{"compound": "BaPt2P4", "space_group": "Immm", "method": "r2SCAN+SOC", "density of states within about 0.2 eV of the Fermi energy [states/eV per atom]": 0.205}
{"compound": "CuPt", "space_group": "P4/nmm", "method": "LDA (VWN)", "density of states within about 0.2 eV of the Fermi energy [states/eV per atom]": 0.819, "Fermi-surface average of vF [10⁵ m/s]": 4.258}
{"compound": "NbNi6Al", "space_group": "P-6m2", "method": "GGA-PBEsol", "density of states within about 0.2 eV of the Fermi energy [states/eV per atom]": 0.424, "G_VRH [GPa]": 91.32, "E_Hill [GPa]": 240.6, "C11 [GPa]": 363.2, "C12 [GPa]": 162.8, "C13 [GPa]": 129.6}
{"compound": "ScW", "space_group": "P4/nmm", "system": "in the TiW lattice", "method": "optB88-vdW", "density of states within about 0.2 eV of the Fermi energy [states/eV per atom]": 0.813, "Fermi-surface average of vF [10⁵ m/s]": 3.851}
{"compound": "ZnNi2Ga", "space_group": "P4/mmm", "method": "DFT-LDA", "density of states within about 0.2 eV of the Fermi energy [states/eV per atom]": 0.533, "Fermi-surface average of vF [10⁵ m/s]": 5.265}
{"compound": "YTi3", "space_group": "P6_3/mmc", "method": "r2SCAN+SOC", "density of states within about 0.2 eV of the Fermi energy [states/eV per atom]": 1.161}
{"compound": "TaNbFe", "space_group": "Imma", "method": "GGA-PBEsol", "density of states within about 0.2 eV of the Fermi energy [states/eV per atom]": 1.118}
{"compound": "1T-nickel ditelluride", "space_group": "P-3m1", "method": "rSCAN", "density of states within about 0.2 eV of the Fermi energy [states/eV per atom]": 0.506, "Fermi-surface average of vF [10⁵ m/s]": 5.808}
{"compound": "CaMgAgEu", "space_group": "F-43m", "method": "LDA+U+SOC", "remark": "not the ground state", "density of states within about 0.2 eV of the Fermi energy [states/eV per atom]": 0.802, "largest atomic spin magnetic moment [μB]": 6.736, "maximum absolute local orbital moment [μB]": 0.027}
{"compound": "IrPtCuAl", "space_group": "F-43m", "method": "GGA-PBEsol", "density of states within about 0.2 eV of the Fermi energy [states/eV per atom]": 0.363, "Fermi-surface average of vF [10⁵ m/s]": 6.061, "G_VRH [GPa]": 82.78, "E_Hill [GPa]": 222.4, "C11 [GPa]": 291.7, "C12 [GPa]": 209.7}
{"compound": "rock-salt titanium monocarbide", "system": "uniaxial strain ε = +1.5% along [001]", "method": "TM", "density of states within about 0.2 eV of the Fermi energy [states/eV per atom]": 0.144, "unscreened plasma energy averaged over polarisation directions [eV]": 3.725, "Drude ħω_p (ab-plane component) [eV]": 3.700, "Drude plasma energy ħω_p along the c axis [eV]": 3.774, "directionally averaged resistivity–mean free path product [10⁻¹⁶ Ω m²]": 22.98, "basal-plane ρλ [10⁻¹⁶ Ω m²]": 23.38}
{"compound": "CuSc2O", "space_group": "R3m", "system": "under biaxial strain of -1.5% in the (0001) plane", "method": "GGA-PBEsol", "density of states within about 0.2 eV of the Fermi energy [states/eV per atom]": 0.833, "Fermi-surface average of vF [10⁵ m/s]": 2.274, "elastic strain energy [meV atom⁻¹]": 4.204, "mean in-plane stress σ∥ (positive = tensile) [GPa]": -3.118}